{"formula": "orthorhombic Ta3Mo5", "sg": "#71", "xc": "r2SCAN", "g(EF) [per eV per atom]": 0.45}
{"formula": "tetragonal Ta2NbW", "sg": "#123", "xc": "r2SCAN", "g(EF) [per eV per atom]": 1.04}
{"formula": "monoclinic TaV2Ga2", "sg": "#12", "xc": "r2SCAN", "g(EF) [per eV per atom]": 0.50}
{"formula": "Sr3Ga2Ge3", "sg": "Cmcm", "xc": "r2SCAN", "g(EF) [per eV per atom]": 0.20}
{"formula": "orthorhombic Ga4Bi", "sg": "#74", "xc": "r2SCAN", "g(EF) [per eV per atom]": 0.35}
{"formula": "monoclinic Sc6InP2S3", "sg": "#12", "xc": "r2SCAN", "g(EF) [per eV per atom]": 0.34}
{"formula": "CaIr2Al9", "sg": "I41/amd", "xc": "r2SCAN", "g(EF) [per eV per atom]": 0.40}
{"formula": "monoclinic Ca3NpPu2N6", "sg": "#12", "xc": "r2SCAN", "g(EF) [per eV per atom]": 0.10}
{"formula": "monoclinic Ba2Ir2ZnSn3", "sg": "#8", "xc": "r2SCAN", "g(EF) [per eV per atom]": 0.43}
{"formula": "tetragonal Hf5Co4Zn", "sg": "#123", "xc": "r2SCAN", "g(EF) [per eV per atom]": 0.40}
{"formula": "orthorhombic Sr2ScP2", "sg": "#72", "xc": "r2SCAN+rVV10", "g(EF) [per eV per atom]": 0.29}
{"formula": "monoclinic Na2SrSn4", "sg": "#15", "xc": "r2SCAN", "g(EF) [per eV per atom]": 0.081}
{"formula": "orthorhombic FeNi", "sg": "#51", "xc": "r2SCAN", "g(EF) [per eV per atom]": 0.51}
{"formula": "ScMg16Al12", "sg": "I-43m", "xc": "r2SCAN", "g(EF) [per eV per atom]": 0.39}
{"formula": "SrAu4Sn", "sg": "C2/m", "xc": "r2SCAN", "g(EF) [per eV per atom]": 0.39}
{"formula": "In2GaBi", "sg": "P21/m", "xc": "r2SCAN+rVV10", "g(EF) [per eV per atom]": 0.42}